{"compound": "CoFeSi2", "space_group": "P21", "method": "GGA-PBEsol", "Wulff-shape surface energy Σγ_hkl A_hkl/ΣA_hkl [J m-2]": 2.484, "flatness of the equilibrium crystal shape": 1.01, "elongation of the Wulff shape": 1.01, "degree of sphericity of the equilibrium crystal habit": 0.96, "formation energy of a 5 nm nanoparticle [eV per atom]": -0.461}
{"compound": "Hf3Ir2Y", "space_group": "Pmc21", "method": "r²SCAN", "Wulff-shape surface energy Σγ_hkl A_hkl/ΣA_hkl [J m-2]": 1.77, "Wulff area ratio A_{hkl}/A_total for the dominant form [%]": 19, "flatness of the equilibrium crystal shape": 1.14, "elongation of the Wulff shape": 1.04, "degree of sphericity of the equilibrium crystal habit": 0.96, "formation energy of a 5 nm nanoparticle [eV per atom]": -0.519}